CaIrO3 (space group Cmcm) by vdW-DF-cx → electronic DOS in a window of about ±0.4 eV centered on the Fermi energy 0.517 states/eV per atom, largest local spin magnetic moment μ_spin 0.273 μB
Al2Ga2Se3STe2 (space group Pm), superlattice with a 2 + 2 repeat by MS2 (remark: doubtful: it includes the strain energy of another functional's geometry) → heat of formation -0.70 eV per atom
NbPd2 (space group Immm) by r2SCAN → electronic DOS in a window of about ±0.4 eV centered on the Fermi energy 0.602 states/eV per atom
TaTiIr10 (space group Pmmm), 1 + 1 superlattice by SevenNet-0 (machine-learned potential) → bulk modulus B_0 313 GPa
Zr2Ti2Ag (space group Cmme), superlattice with a 2 + 2 repeat by PBEsol (remark: doubtful: this method may have relaxed the cell to another structure than the given one) → electronic DOS in a window of about ±0.4 eV centered on the Fermi energy 1.106 states/eV per atom
BaPbZn2Sb2F2 (space group P21/m), superlattice with a 2 + 2 repeat by r2SCAN (remark: doubtful: the gap is so narrow that the bands may be inverted) → average electron effective mass 0.33 m0
La2AgAuIn6 (space group P4mm), 2 + 2 superlattice by PET-OMAD-S (machine-learned potential) → heat of formation -0.43 eV per atom
LaZrP2 (space group R-3m) by RPA@r²SCAN → heat of formation -1.55 eV per atom